formula & symmetry & theory & elastic Debye temperature [K] \\
\hline
Mg$_{3}$YTe$_{4}$ & Cmmm & GGA-PBEsol & 227.4 \\